DFT results

* CrF3(01-12) at its fivefold site, reaction Cr* + F* + SiCl4(g) → CrCl* + SiFCl3(g) at a top Cr atom (originally bonded to 5 F), 1.27 nm² cell: RPBE//r2SCAN+rVV10 (remark: not checked against measurements; a state may be metastable) ligand-uptake reaction energy -0.36 eV
* oxygen interstitial near the heterointerface of an amorphous HfO2 film on amorphous InGaZn4O7, 0.3 Å into amorphous HfO2 from interface 2, bonded to 1 O at charge +2 and to 1 Hf + 1 In + 1 Zn at charge -2: HSE06 hybrid DFT (remark: one site in one model; includes a wider rearrangement of the stack; the defect moves or rebonds away from this site; not converged with the cell's size; its depth differs with its charge; this method missed its lab check) U_eff = E(q+1) + E(q−1) − 2E(q) at q = +1 0.97 eV, U_eff = E(q+1) + E(q−1) − 2E(q) at q = 0 0.66 eV
* amorphous InGaZnO4 cooled from the melt at 3 K/ps, interstitial H (charge 0; as H on metal; nearest metals Zn at 1.8 Å, Zn at 2.1 Å, In at 2.6 Å, Zn at 2.8 Å and In at 3.1 Å): HSE06 hybrid DFT (remark: not checked against measurements; a learned potential made the glass; the structure isn't a minimum in HSE06) formation energy of this charge state above the mean of its two neighbours, positive if never stable, hydride only at -1 1.95 eV
* otherwise bare InN(11-20), reaction NH3(g) + C2H5* → NH2* + C2H6(g) (exchange with a surface group; the molecule's H atom bonds to the surface group's C atom, and the rest of the molecule stays on the surface) at a surface In atom, neighbouring N capped by H, 1.40 nm² simulation cell: RPBE//r2SCAN+rVV10 (remark: not checked against measurements; the barrier may be largely the molecule's release from another site; the path ends above the lowest product, and the step's own rise may be far lower) overall kinetic barrier for reaction and desorption (largest cumulative climb between any state and a later one) 1.72 eV
* threefold-coordinated Ge atom with one dangling bond and three Ge neighbours, near the interface between GeO2 and Ge(110), 0.7 Å on the germanium side of interface no. 2: r2SCAN meta-GGA (remark: one site in one model; the same calculation in HSE06 failed its lab check on Si and SiC) U_eff = E(q+1) + E(q−1) − 2E(q) at q = 0 0.35 eV
* Al(CH3CH(CH2)CH3)2(hfac) adsorbed on Al/Cu-terminated θ-CuAl2(101), hfac: hexafluoroacetylacetonate: rev-vdW-DF2 (remark: this method missed its lab check; the surface itself rearranges) adsorption energy E_ads (negative = bound) -1.89 eV, energy of formation from Al(s), CH4(g), H2O(g), HF(g) and H2(g) 11.15 eV
* bulk solid Ga2O3 (space group C2/m), etch reaction 1/2 Ga2O3(s) + 3 HCl(g) + DME(g) → GaCl3(DME)(g) + 1.5 H2O(g) (DME = 1,2-dimethoxyethane): r2SCAN+rVV10 overall energy of reaction per atom etched -1.07 eV
* amorphous ternary oxide containing indium and zinc in a mole ratio of 1 to 3, Zn atom (neighbours O at 1.96, 2.08, 2.09 and 2.22 Å; H at 1.88 Å; nearest metal Zn at 2.96 Å; 1.88 Å from the defect) at an O vacancy holding one H (charge +1; as H on metal; the missing O was bonded to 4 Zn; nearest metals Zn at 1.9 Å, Zn at 2.0 Å, Zn at 2.0 Å, Zn at 3.0 Å and Zn at 3.5 Å): r2SCAN meta-GGA (remark: such values missed their lab check; a learned potential made the glass) QCC C_Q for Zn-67 13.5 MHz, electric-field-gradient (EFG) asymmetry η 0.67
* α-cristobalite SiO2(101) slab with single (Q3) silanols at a coverage of 4.9 nm⁻², C atom (in C10H16, which has no bond to the surface; bonded to 3 C; one of 4 alike) of reacted Sr(C5Me5)2 (split into C10H15Sr (on O) and C10H16 (with H from the slab, with no bond to the surface)), at a coverage of 0.61/nm²: r2SCAN+rVV10 (remark: other products may be lower) shortest C–C bond length 1.35 Å, largest bonded C–C distance 1.49 Å, z coordinate relative to the highest non-hydrogen atom of the slab without adsorbate 3.9 Å
* NiSi (space group Pnma), N-O pair (both atoms off-center substitutionals on Ni sites), MnP-type lattice, 96-site supercell, 2.67 Å apart on sites 3.85 Å apart, with 1 host neighbour(s) in common, N next to 3 Si and 1 Ni, O next to 3 Si: r2SCAN meta-GGA nearest O–Si separation 1.70 Å, off-center displacement of O 1.29 Å
* adsorbed Si2H6 on CoSi(100) (mixed Co/Si termination, 13.7 Si/nm² preadsorbed), 1.17 nm² surface supercell: optB88-vdW//rev-vdW-DF2 (remark: the same calculation in rev-vdW-DF2 missed its lab check on clean surfaces) adsorption energy E_ads (negative = bound) -0.48 eV
* bare β-Mo2N(001), ordered monolayer of the thiol C18H38S (R-SH → RS* + ½ H2, R = octadecyl), 5.54 molecules per nm², 1 per cell: r2SCAN+rVV10 on rev-vdW-DF2 geometries (remark: this kind of calculation missed its lab check; r2SCAN+rVV10's magnetism here may be an artefact; such changes were mostly too negative) work-function modification Δϕ due to the coating -0.60 eV